Computed values

compound & experimental value & theory & workfunction [eV] \\
\hline
AlB2-type hafnium diboride (10-11) surface & HfB2 (P6/mmm): work function = 3.54 eV (extrapolated to 0 K from linear high-temperature dependence) & r²SCAN & 4.28 \\